Calculated properties

ordered As₂Se₀.₅S₀.₅ in #7, at 2 GPa | r²SCAN+D3(BJ) | lattice parameter along the a axis 6.311 angstrom | unit cell dimension b 10.50 angstrom | cell length c 3.837 angstrom | mass density 5.426 g/cm³ | ⟨d_NN⟩ 2.354 angstrom | shortest bond length from S to its first coordination sphere 2.230 angstrom
2H-tungsten(IV) selenide in #194, +0.5% biaxial strain in the (0001) plane | PBE+D3(BJ) | lattice parameter along the a axis 3.297 angstrom | cell length c 12.77 angstrom | mass density 9.445 g/cm³ | ⟨d_NN⟩ 2.539 angstrom | shortest bond length from Se to its first coordination sphere 2.539 angstrom | d_max from Se to its first coordination shell 2.539 angstrom; vs experimental value: unstrained WSe2 (2H, P63/mmc): a = 3.282, c = 12.937 Å; unstrained WSe2 (hexagonal, P63/mmc): density = 9 g/cm³